Simulation summary

Compound & Symmetry & Case & Functional & Remark & Result \\
\hline
YInBi$_{2}$ & - & (110)-oriented film, about 9 Å thick, with Sc for the outermost Y & DFT (PBEsol) & - & mean distance to the nearest neighbour 3.118 Å; height between the outermost atoms 5.933 Å; distance from a replaced site to the nearest atom of the rest of the film 3.048 Å \\
K$_{2}$OsO$_{2}$Cl$_{4}$ & I4/mmm, no. 139 & (101)-oriented surface, 5.4 Å film & DFT-LDA & - & electron affinity 4.5 eV \\
gamma-Nb$_{5}$Si$_{3}$ & - & Pt$_{Si}$ center, 8.33% Pt & SOGGA & - & density of states within about 0.4 eV of the Fermi level 0.699 states/eV per atom \\
Ti$_{3}$Nb$_{2}$C$_{2}$N$_{3}$ & I4/mmm, no. 139 & O$_{N}$ center (next to 2 Nb and 4 Ti), 1 in 15 & HSE06 hybrid DFT & doubtful: it includes the strain energy of another functional's geometry & substitution energy -1.8 eV \\
CsLiGeF$_{6}$ & C2, no. 5 & - & HSE06 hybrid DFT & - & calculated band gap 8.5 eV \\
RuPt4NiGe4 & Amm2 & neutral Pt vacancy (site 2 of 2), 30-atom cell & vdW-DF2 & - & density of states within about 0.4 eV of the Fermi level 0.488 states/eV per atom \\
IrSF & P3m1, no. 156 & nanosheet, 1 layer & rev-vdW-DF2 & doubtful & electron affinity 4.0 eV \\
D022 TaAl$_{3}$ & - & Ag$_{Al}$ center (site 1 of 2), 1 in 27 & DFT (PBEsol) & - & substitution energy 1.1 eV \\